HfTi3O8 [Cmmm], Nb substituting for Ti (site 1 of 2), 1 in 6; WC (remark: doubtful: the moment doesn't fit the electron count, so bands are partly filled on this k-mesh); net spin moment of the cell 0.857 μB; largest spin moment on one atom 0.172 μB
TaO2 [I41/amd]; r2SCAN; density of states within about 0.2 eV of the Fermi level 0.213 states/eV per atom
TiVC2 [R-3m], neutral Vac_C defect, 28-atom cell, chemical potentials of the pure elements; PBE; defect formation energy -0.04 eV
HfPt3S3Se5 [Pm]; r2SCAN+rVV10; calculated smallest direct gap 0.857 eV